DFT results

We ran PET-MAD (a learned potential, grain ang: 16, relaxed ang: 12) on a Σ13(510) grain boundary in Cu with S in hole 1 and found that its E_seg per defect is -0.561 eV and its excess volume is 0.662 Å.

When Ge hopping along Si⁴⁺-NH(for O)-Si⁴⁺ in amorphous SiO2, model G (across 21: Si-O-Si 130°) is calculated with PET-MAD (a learned potential), the energy difference for the hop (final minus initial) is -0.474 eV and the activation barrier Ea for the diffusion jump is 0.0709 eV.

When Ga-doped a-Ti₀.₅₀(Si,Ge)0.50/Si₀.₅Ge₀.₅ contact sample 4 (dopant on Si site 1, plane 2, coordination: 3 Ge + 1 Si) is calculated with a tunnelling model on HSE06+SOC, the log base 10 of the area-specific contact resistance in Ω cm² is -9.03.

When Si migration along the Si⁰-Si³⁺-O path at the Si(110)/SiO₂ interface under -5.0% strain (model C, entry 50, Si-Si bond length 2.36 Å, Si-O-Si bond angle 141°) is calculated with PET-MAD (a learned potential), the defect formation energy E_form, taking the atom in crystalline silicon as the reference is 3.91 eV and the activation barrier Ea for the diffusion jump is 1.12 eV.

We ran LDA (Quantum ESPRESSO, on a learned potential's structure) on the F-doped Rh Σ19(331) grain boundary (large-volume substitutional site) and found that its E_seg per defect is -2.53 eV and its grain boundary formation energy is -1.12 J/m2.

We ran PET-MAD (a learned potential, unrelaxed) on As-doped a-Ti₀.₅₀(Si,Ge)0.50/Si₀.₅Ge₀.₅ contact sample 15 (dopant on Si site 1, plane 1, coordination: 3 Ge + 1 Si) and found that its dopant segregation energy referenced to the bulk is -0.367 eV.

We ran the mean of r²SCAN and BEEF-vdW on O₂ interacting with the -4.5%-strained Re(0001) slab carrying 3/4 ML of chemisorbed oxygen and found that its O₂ dissociation activation energy Ea is 0.54 eV and its dissociative ΔE_ads of O₂ is -5.37 eV.

We ran PET-MAD (a learned potential) on As hopping along O-Si⁴⁺-O at a Si(110)/SiO2 interface, model A (around 40: Si-O-Si 160° and 117°) with charge -1 and found that its energy difference for the hop (final minus initial) is 0.540 eV and its activation barrier Ea for the diffusion jump is 0.54 eV.